crystal, case, functional, remark, result
α-cristobalite SiO2(101) with 4.9 single silanols per nm², "O atom (in C2H7HfO3; bonded to H and Hf; accepting an H bond from O) of the adsorbed product of the step O-Hf(OMe)3* + H2O → O-Hf(OH)(OMe)2* + MeOH (earlier: Hf(OMe)4 monomer binds at O-H and loses OMe as MeOH), coverage 0.61 per nm²", r2SCAN on r2SCAN+rVV10 geometries, the product may have lower forms, "initial-state Bader charge of O (no core hole) -1.33 e; net Bader charge of the core-ionized oxygen atom, core-hole charge included -0.78 e; number of electrons gained by the adsorbate on core-hole formation from Bader analysis, which overestimates the charge transfer 0.15"
"bare, unpassivated (110) NiAl", "O atom (bonded to C, and to Al of the surface) of intact adsorbed COS, 1.08 nm⁻² coverage", r2SCAN on r2SCAN+rVV10 geometries, "at best metastable, as a reacted form is lower", "initial-state Bader charge of O (no core hole) -1.32 e; net Bader charge of the core-ionized oxygen atom, core-hole charge included -0.83 e; number of electrons gained by the adsorbate on core-hole formation from Bader analysis, which overestimates the charge transfer 0.76"
hydroxylated (0001) surface of α-Al2O3 with OH coverages of 5.1 nm⁻² (terminal) and 5.1 nm⁻² (bridging), surface O atom (bonded to H and Al; level with the surface's top heavy atom; one of 7 alike), r2SCAN on r2SCAN+rVV10 geometries, -, "initial-state Bader charge of O (no core hole) -1.44 e; net Bader charge of the core-ionized oxygen atom, core-hole charge included -0.96 e"
sinoite (disilicon dinitride oxide), "V_N, charge +1, atom: O with 2 Si at 1.60 to 1.65 Å, 2.6 Å from the defect", r2SCAN, the vacancy's electrons may be shared out unevenly, ground-state partial charge on oxygen from Bader analysis -1.63 e; defect-induced change in the Bader charge on oxygen 0.01 e
gaseous bis(1-dimethylamino-2-methyl-2-propoxo)germanium (Ge(dmamp)2), "O atom (bonded to C and Ge; O-C 1.41 Å, O-Ge 1.88 Å), gas phase, single molecule", r2SCAN on r2SCAN+rVV10 geometries, -, "initial-state Bader charge of O (no core hole) -1.22 e; net Bader charge of the core-ionized oxygen atom, core-hole charge included -0.72 e"
rutile germania, "V_O, charge +2, atom: O with 3 Ge at 1.82 to 2.14 Å, 2.2 Å from the defect", r2SCAN, -, ground-state partial charge on oxygen from Bader analysis -1.25 e; defect-induced change in the Bader charge on oxygen 0.04 e
(0001) face of ruthenium with 25% of its hcp hollows filled by oxygen in a 2×2 superstructure, "O atom (bonded to Ru, and to 3 Ru of the surface; one of 2 alike) of intact adsorbed RuO4, 0.99 nm⁻² coverage", r2SCAN on r2SCAN+rVV10 geometries, "partly dissociated, with a bond stretched by over 18%; at best metastable, as a reacted form is lower", "initial-state Bader charge of O (no core hole) -0.89 e; net Bader charge of the core-ionized oxygen atom, core-hole charge included -0.67 e; number of electrons gained by the adsorbate on core-hole formation from Bader analysis, which overestimates the charge transfer 0.82"
hydroxylated (-111) face of monoclinic-phase HfO2 bearing 2.3 terminal and 2.3 bridging OH groups per square nanometer, "surface O atom (bonded to 3 Hf, and to Si of the adsorbate; 1.3 Å below the adsorbate-free surface's top heavy atom) beside intact adsorbed trisilylamine, 0.76 nm⁻² coverage", r2SCAN on r2SCAN+rVV10 geometries, -, "initial-state Bader charge of O (no core hole) -1.45 e; net Bader charge of the core-ionized oxygen atom, core-hole charge included -0.88 e"